According to r2SCAN+U, Ti4BCl6 [P-421m] has a m* of holes parallel to the (001) plane of 38 m_0 and a hole mass parallel to the c-axis of 1.4 m_0. At the r2SCAN+rVV10 level, Br7 Sc3 Se1 [P3m1] shows a m* of holes parallel to the (001) plane of 4.6 m_0 and a hole mass parallel to the c-axis of 0.71 m_0. At the r²SCAN level, Sr2HIO6 [P1] shows an effective mass of holes at 5° to the b-axis of 2.5 m_0 and a hole mass mh at 5 degrees from [10−1] of 7.5 m_0. At the r²SCAN level, Cu4 Hf7 S16 [R3m] shows a m* of holes parallel to the (001) plane of 1.1 m_0 and a hole mass parallel to the c-axis of 1.4 m_0. At the r²SCAN level, Pd2 Sc1 Sn2 Ta1 [Pmn21] shows a m*h,a of 0.47 m_0, a hole mass parallel to the c-axis of 0.98 m_0 and a b-axis hole effective mass of 5.0 m_0. According to r²SCAN, Cd1 Np1 O6 Ti1 [P-31c] has a m* of holes parallel to the (001) plane of 42 m_0 and a hole mass parallel to the c-axis of 18 m_0. At the r2SCAN+rVV10 level, Rb3SmY2S6 [C2/m] shows a b-axis hole effective mass of 0.68 m_0, a m*h,a of 0.68 m_0 and a hole effective mass perpendicular to the ab plane of 4.4 m_0. According to r²SCAN, Cs1 Nd1 O12 P4 [P21/c] has a hole band mass in a direction inclined at 4° to [100] of 14 m_0.